DFT results

interstitial O in amorphous Ga-Zn oxide (Ga:Zn = 1:2), at a site where it rests at charge 0 as a peroxide ion, with O bonded to Zn at 1.92 Å, Zn at 2.08 Å, and O bonded to Ga at 1.88 Å, Zn at 2.03 Å; HSE06 hybrid DFT (remark: a learned potential made the glass; not checked against measurements, and a related check on crystals missed; the RPA puts such levels lower in energy; one site in one model; includes a lasting rearrangement of the glass); (0/−2) charge transition level below the CBM: 1.37 eV
Mo(110), with half a layer of O in threefold hollows (2×1), etch step *Mo + *OH + HF(g) → *Mo-F + H2O(g) (HF turning OH into H2O; once the site has reacted with 1 HF), 1.12 nm² cell; r2SCAN+rVV10 (remark: not checked against measurements); E_ads before reaction (negative = bound): -0.59 eV; ΔE (separated reactants → separated products): 0.47 eV; reaction energy from the separated reactants to the separated products, at the best site found: 0.07 eV; energy of the adsorbed product state with respect to the separated reactants: -0.39 eV
dissociation of adsorbed AlH(CH3)2F into Al(CH3)2F* and H* on Al-terminated Al3Ti(110); harmonic transition-state theory on rev-vdW-DF2 (remark: this method missed its lab check on barriers); log10 of the forward rate coefficient in s⁻¹ at 200 °C: 11.6; log10 of the forward rate coefficient in s⁻¹ at 300 °C: 11.6; log10 of the forward rate coefficient in s⁻¹ at 400 °C: 11.6; common logarithm of the rate constant of the back reaction in s⁻¹ per site, at 300 °C and unit coverages: 11.6
In on B's site in free-standing monolayer h-BN; r2SCAN+rVV10+SOC (remark: the conduction band edge is a weakly bound state; such values missed their lab check); (0/−1) charge transition level below the CBM: 2.75 eV
the gas-phase dissociation AsHMe2⁺ → AsHMe⁺ + CH3; ωB97M-V//ωB97X-D3(BJ) (remark: not checked against measurements); energy of dissociation at 0 K: 2.74 eV
F at an interstitial site in amorphous InGaZnO4 formed by cooling at 3 K/ps, site of a twofold-coordinated fluoride anion at charge -1, F–Ga and F–In distances of 2.07 and 2.12 Å respectively, Fermi energy at the conduction band edge, with respect to ½F2; r2SCAN meta-GGA (remark: a learned potential made the glass; not checked against measurements; one site in one model); formation energy in charge state -1: -3.13 eV
free pair of neutral platinum and lead atoms, different orbitals for different spins, lowest state found; scalar-relativistic r2SCAN; ⟨S²⟩ at 1 Å: 2.01; ⟨S²⟩ at 1.1 Å: 2.01; ⟨S²⟩ at 1.2 Å: 2.01; ⟨S²⟩ at 1.3 Å: 2.01; ⟨S²⟩ at 1.4 Å: 2.01; ⟨S²⟩ at 1.5 Å: 2.01
3-atom Ir nanocluster on the (0001) face of 4H-SiC, with one hydrogen atom bound to each outermost silicon atom, lowest-energy motif found, surface reactions not excluded; DFT (PBEsol) (remark: the same calculation in r2SCAN+rVV10 missed its lab check; it reacts with the surface, and a lower structure may well be missing); binding energy per atom relative to isolated adatoms (positive = bound): 0.75 eV; energy per atom relative to the bulk metal: 1.71 eV; cohesive energy per atom of the adsorbed cluster, including its bonding to the surface, vs. free atoms (positive = bound): 6.67 eV
polar Pca2₁ phase of HfO2 with 6.25 cat.% Lu and 6.25 cat.% Nb, fully relaxed at zero stress, one Hf28Lu2Nb2O64 special quasirandom structure, uniform switching path that exchanges the polar and spacer layers; r2SCAN+rVV10 (remark: not checked against measurements); relative energy of the reversed state (initial state = 0, dopants not redistributed): -1.0 meV per formula unit; ½ΔP on switching, c-axis component: 54.2 μC cm⁻²
the aqueous conversion of [RuOF4(H2O)] (octahedral, triplet) to [RuOF4(H2O)] (octahedral, singlet); ωB97M-V/SMD//B3LYP-D4 with 12 explicit outer waters and a learned potential's vibrations (remark: not checked against measurements; unsure by about 10 kJ/mol; spin-contaminated); standard ΔG at 25 °C: 8.0 kJ/mol
Co(CH2CHCH2)(CO)3 + AlCl3 → CoCl(CO)3 + Al(CH2CHCH2)Cl2 (gas-phase ligand exchange); ωB97X-D3(BJ); new Co–Cl bond length in the first product: 2.15 Å; first-product Mayer bond order for the newly created Co–Cl bond: 0.94; partial atomic charge (Hirshfeld) on Co in product 1: 0.06 e; length of the newly formed Al–C bond in the second product: 1.94 Å; Mayer's bond order for the new aluminum-carbon bond in the second-listed product: 1.52; Al Hirshfeld charge (product 2): 0.48 e
polar orthorhombic (Pca21) Hf0.5Zr0.5O2 with W on 12.5% of the cation sites and compensating vacancies on 6.25% of the cation sites, stress-free, one quasi-random Zr14Hf12W4O64 cell; r2SCAN+rVV10 (remark: the polar phase is strongly distorted); V/N_cation: 34.34 Å³; average anion off-centering along the polar direction, relative to the fluorite sites: 0.177 Å
gas-phase reaction B(NEt2)3 + NH3 → B(NH2)(NEt2)2 + HNEt2; r2SCAN-D4//PBE0-D3(BJ) (remark: not checked against measurements); heat of reaction at 298 K (ΔH, negative if exothermic): -3.3 kJ/mol
N2O adsorption complex on O-terminated TiN(111), with the O overlayer continuing the N sublattice at 1 ML and one third of its atoms bonded to H, undissociated, 1.08 molecules/nm²; r2SCAN+rVV10 (remark: an idealized termination; at best metastable, as a reacted form is lower in r2SCAN+rVV10); deformation energy of the surface: 0.01 eV; deformation energy of the adsorbate: 0.00 eV; interaction energy of adsorbate and substrate frozen in their adsorbed geometries: -0.40 eV; ΔEc,nl on adsorption (nonlocal dispersion term): -0.15 eV; change in zero-point vibrational energy on adsorption: 0.02 eV; harmonic wavenumber of the highest-frequency adsorbate mode: 2364 cm-1
orthorhombic AlCu3 in Pmmn, anti-site disordering, long-range order parameter S = 0.75, with 1 fully ordered and 0 fully disordered; DFT (PBEsol); RMS atomic displacement from lattice sites: 0.06 Å; largest principal strain against the perfect crystal at equal volume (in any cell, uncertain by up to 2 points): 0.4 %
cubic C (carbon) in Fd-3m, C–C defect pair (C_i–C_i), charge +1, spin 1/2, about C2h symmetry, nucleus: C with 4 C at 1.33 to 1.54 Å, 1.33 Å from the atom with the most spin, mean of 4 alike; HSE06 hybrid DFT; A_iso(¹³C): -11.0 MHz; ¹³C anisotropic hyperfine parameter b (A∥ = a + 2b): -2.16 MHz; spin-up minus spin-down electron count in the atom's Voronoi cell: 0.008 electrons; atomic s spin population ρs (PAW sphere): -0.001 electrons; atomic p spin population ρp (PAW sphere): 0.001 electrons